Calculated properties

Al2Ga2GeO8 (space group Cm), neutral Al-site vacancy (4-fold site), periodic cell with 26 atoms
functional: GGA-PBE
total spin magnetic moment of the cell: 3 Bohr magnetons
maximum local spin moment: 0.504 Bohr magnetons

Al2Ga2O8Sn (space group C2/m), neutral Ga-site vacancy, periodic cell with 39 atoms
functional: GGA-PBEsol
total spin magnetic moment of the cell: 3 Bohr magnetons
maximum local spin moment: 0.611 Bohr magnetons

GaAl3P2As2 (space group Pm), Si substituting for Ga, 1 in 4
functional: HSE
remark: doubtful
total spin magnetic moment of the cell: 0.000 Bohr magnetons
maximum local spin moment: 0.000 Bohr magnetons

manganese(II) chromite (space group I41md), substitutional S impurity at the O site (site 1 of 2), 1 out of 16
functional: revPBE
total spin magnetic moment of the cell: 0.000 Bohr magnetons
maximum local spin moment: 3.771 Bohr magnetons

ordered In0.6Al0.4P (space group Cm), neutral P-site vacancy (site 3 of 5), periodic cell with 30 atoms
functional: GGA-PBE
remark: doubtful: the moment doesn't fit the electron count, so bands are partly filled on this k-mesh
total spin magnetic moment of the cell: 0.876 Bohr magnetons
maximum local spin moment: 0.053 Bohr magnetons

Al4Ga3P5As2 (space group R3m), Pb substituting for Al (site 4 of 4), 25% Pb
functional: PBE+D3(BJ)
remark: doubtful
total spin magnetic moment of the cell: 0.499 Bohr magnetons
maximum local spin moment: 0.202 Bohr magnetons

nickel thiophosphate (space group C2/m), neutral C interstitial defect, periodic cell with 30 atoms
functional: rVV10
total spin magnetic moment of the cell: 0.000 Bohr magnetons
maximum local spin moment: 1.100 Bohr magnetons

ZnPS3 (space group C2/m), Bi substituting for S (site 1 of 2), 1 in 18
functional: LDA
remark: doubtful
total spin magnetic moment of the cell: 0.000 Bohr magnetons
maximum local spin moment: 0.000 Bohr magnetons

ordered Cs0.5K0.5HF2 (space group I422), neutral Cs-site vacancy, biaxial ε∥ = +1.6% on (001), 32 atoms/cell
functional: GGA-PBEsol
total spin magnetic moment of the cell: 1 Bohr magnetons
maximum local spin moment: 0.078 Bohr magnetons

rock salt magnesium sulphide (space group Fm-3m), substitutional P impurity at the S site, 1 out of 27
functional: MS2
total spin magnetic moment of the cell: 1 Bohr magnetons
maximum local spin moment: 0.256 Bohr magnetons

alpha-aluminium oxide, substitutional N impurity at the O site, 1 out of 24
functional: GGA-PBE
total spin magnetic moment of the cell: 1 Bohr magnetons
maximum local spin moment: 0.646 Bohr magnetons

ordered In2S2.5Se0.5 (space group C2), substitutional Cd impurity at the In site (site 2 of 2), 1 out of 16
functional: r2SCAN+D3(BJ)
total spin magnetic moment of the cell: 0.981 Bohr magnetons
maximum local spin moment: 0.136 Bohr magnetons

B2S2Te (space group I41md), substitutional Sn impurity at the B site, 1 out of 12
functional: PBE+D3(BJ)
remark: doubtful: the moment doesn't fit the electron count, so bands are partly filled on this k-mesh
total spin magnetic moment of the cell: 0.853 Bohr magnetons
maximum local spin moment: 0.111 Bohr magnetons

lithium iodate (space group P3), substitutional W impurity at the I site, 1 out of 6
functional: SCAN
total spin magnetic moment of the cell: 1 Bohr magnetons
maximum local spin moment: 0.206 Bohr magnetons

ordered Zn0.25Cd0.75O (space group P-43m), neutral Zn-site vacancy, periodic cell with 32 atoms
functional: GGA-PBE
remark: doubtful: the moment doesn't fit the electron count, so bands are partly filled on this k-mesh
total spin magnetic moment of the cell: 0.905 Bohr magnetons
maximum local spin moment: 0.120 Bohr magnetons

ordered Mg0.25Zn0.75O (space group P-43m), substitutional Cu impurity at the Zn site, 16.7% Cu-doped
functional: GGA-PBE
total spin magnetic moment of the cell: 1 Bohr magnetons
maximum local spin moment: 0.562 Bohr magnetons